YCo2Ga2 (space group P4/nmm, no. 129)
functional: DFT-PBEsol
atomic volume: 15.5 Å³/atom

YRu2GeSi (space group I4mm, no. 107), (100) surface, 6.2-Å-thick slab
functional: DFT-PBEsol
WF: 4.43 eV

K2CdCl4 (space group C2/m, no. 12), (100) surface, 5.7-Å-thick slab
functional: DFT-PBEsol
E_vac − E_VBM: 5.89 eV

CdHg4SeTe4 (space group Imm2, no. 44), (010) surface, 4.6-Å-thick slab
functional: DFT-HSE06
computed bandgap: 1.73 eV

Ni6AuAg3In2 (space group P3m1, no. 156)
functional: DFT-HSE06
formation energy per atom: 0.16 eV per atom

PbCl2-type calcium fluoride, W_Ca, 1 in every 8 substituted
functional: DSH
computed ε(lowest unoccupied) − ε(highest occupied): 5.666 eV
total spin magnetic moment of the cell: 4 Bohr magnetons
maximum spin magnetic moment on a single atom: 3.113 Bohr magnetons

CsHgBrI2 (space group P21/m, no. 11)
functional: GAM
atomic volume: 50.6 Å³/atom

LaIrAl2 (space group Cmcm, no. 63), (110) surface, 7.8-Å-thick slab
functional: DFT-r2SCAN
average DOS within approximately ±0.2 eV of the Fermi level: 0.686 states/eV per atom

Sc3Ga (space group Pm-3m), (111) surface, 10.0 Å film
functional: PET-OMat-S (machine-learned potential)
specific surface energy: 1.14 J m-2

delafossite PdCoO2, Rh_Pd, 14.3% Rh doping
functional: DFT-HSE06
average DOS within approximately ±0.4 eV of the Fermi level: 0.084 states/eV per atom

Ta3Sn (space group Pm-3n, no. 223), Cd_Sn, 1 in every 8 substituted
functional: DFT-r2SCAN
average DOS within approximately ±0.4 eV of the Fermi level: 0.982 states/eV per atom

HgAl2Te2Se2 (space group P1, no. 1)
functional: DFT-PBEsol
effective mass of electrons: 0.15 m_0

Y3Ru2Ni (space group P4/mmm, no. 123)
functional: DFT-r2SCAN
B0: 107 GPa

BaSiSe3 (space group C2/m, no. 12)
functional: PET-OMAD-S (machine-learned potential)
B0: 28 GPa

Nb3Al2C (space group P4132, no. 213), P_C, 1 in every 4 substituted
functional: DFT-PBEsol
substitution energy E_sub: 0.15 eV

RuIr2Co (space group P4/mmm), (110) surface, 5.7 Å film
functional: DFT-PBEsol
specific surface energy: 3.37 J m-2

TiTaMo4 (space group Cmmm)
functional: DFT-PBEsol
remark: without LO-TO splitting
highest Γ-point phonon frequency: 269 cm^-1

WMo3Se4Te4, neutral Te vacancy (site 2 of 4) in a sheet, 72-atom cell
functional: DFT-HSE06
computed maximum gap around the Fermi energy: 1.488 eV
computed ε(lowest unoccupied) − ε(highest occupied): 1.488 eV

EuFCl (space group P4/nmm), (100) surface, 8.0 Å film
functional: DFT-HSE06
computed bandgap: 2.42 eV

SrAg3Ga2 (space group C2/m, no. 12)
functional: PET-OMat-S (machine-learned potential)
lowest ω_opt(Γ) (< 0 if imaginary): 40.38 cm^-1

Ti2SiAs3 (space group P-4m2, no. 115), neutral V_As (8-fold site), 48 atoms per supercell, pure elements as reference
functional: r²SCAN+SOC
remark: doubtful: it includes the strain energy of another functional's geometry
E_f: 1.53 eV

InRhF6 (space group R-3, no. 148), Mn_Rh, 1 in every 4 substituted
functional: PBEsol+DMFT
max. long-lived d moment (PM state): 4.802 Bohr magnetons
largest instantaneous d-shell magnetic moment: 4.820 Bohr magnetons

Ge7S3Se2Te2 (space group Cm, no. 8)
functional: DFT-PBEsol
a-axis lattice constant: 17.28 Å
lattice constant b: 3.938 Å
unit-cell edge length c: 10.06 Å

Mg4Au3As (space group R-3m, no. 166), (10-10) surface, 5.3-Å-thick slab
functional: DFT-PBEsol
WF: 4.22 eV